DFT results

Compound	Space group	Functional	Remark	ΔH$_{mix}$ relative to Na$_2$LiSb (P63/mmc) and Ag$_2$LiSb (P63/mmc) [meV per atom]
NaAg$_3$Li$_2$Sb$_2$	P3m1	r2SCAN+D3(BJ)	doubtful: the cell and its end members may not have kept one structure	-2.415
NaAgLiSb	P6$_3$mc	DFT-PBEsol	doubtful: the cell and its end members may not have kept one structure	-2.413